L10 CuNi(110) [#123], 10.5 Å film by DFT-LDA → WF 5.24 eV
Si3CGe2 [#119] by GFN1-xTB (tight binding) → near-Fermi-level density of states (DOS, window half-width ≈ 0.4 eV) 0.087 states/eV per atom
C11b CuHf2(001), 11.2 Å film by DFT (PBE) → avg. NN distance r_NN 2.802 Å, slab thickness d between the centres of the outermost atoms 8.839 Å, minimum atomic pair distance r_min 2.780 Å
monoclinic ZrO2 [P21/c], (010) surface, 7.8 Å film by rigid-ion Morse (force field) → γ_surf 3.82 J m⁻²; vs lab value: ZrO2 (monoclinic, P21/c): mean surface energy = 3.4 J/m² (surface enthalpy, anhydrous surface, averaged over facets, calorimetry on nanoparticles)
Ag2Mg4Ga2Se3S5 [P1] by r2SCAN meta-GGA → average distance from Se to its 4 nearest neighbors 2.554 Å
BiNbLi2O6 [#148], W_Nb center, 1 in 4 by DFT (PBEsol) → lattice constant a 5.211 Å, unit cell dimension c 14.42 Å, average of the 6 shortest interatomic distances from the doping site 1.926 Å, change in average atomic volume 0.759 %
InAlPAs [Pmm2], Sn substituting for Al, 1 in 8 by optB88-vdW (remark: doubtful: it includes the strain energy of another functional's geometry) → substitution energy 2.07 eV
ScBiSeTe2, neutral V_Te center (next to 1 Bi and 2 Sc) in a sheet, 20-atom cell by revTPSS (remark: doubtful) → VBM depth below vacuum 4.91 eV
MnK6O4 [#186], neutral V_Mn center, 44-atom cell by WC → net spin magnetic moment per cell 13 μ_B, maximum spin magnetic moment on a single atom 4.023 μ_B
ordered Hf0.2Zr0.8N [#87] by r2SCAN meta-GGA → lattice constant a 7.230 Å, unit cell dimension c 4.575 Å
Ru2TaTi(110) [#225], 4.4 Å film by DFT (PBE) (remark: doubtful: it includes the strain energy of another functional's geometry) → γ_surf 2.25 J m⁻²
Ca12N4AsP3 [Pm] by HSE06+D3(BJ) (remark: doubtful: it includes the strain energy of another functional's geometry) → alloy formation enthalpy from the Pnma parent compounds Ca3NAs and Ca3NP 1.058 meV atom⁻¹
VMn [Pm-3m] by revPBE → near-Fermi-level density of states (DOS, window half-width ≈ 0.2 eV) 0.342 states/eV per atom, average Fermi velocity 5.328 10⁵ m/s
GeSiN2O(010) [#8], 6.0 Å film by HSE06 hybrid DFT → calculated min. direct gap 3.183 eV
diamond-cubic Ge(001), 5.8 Å film, hydrogen-capped by HSEsol → calculated min. direct gap 2.523 eV
CuPt-ordered Ga2PAs [R3m], Sn substituting for Ga (next to 3 As and 1 P), 1 in 14 by DFT (PBE) → lattice constant a 4.013 Å, unit cell dimension c 19.71 Å, average of the 4 shortest interatomic distances from the doping site 2.607 Å, change in average atomic volume 2.985 %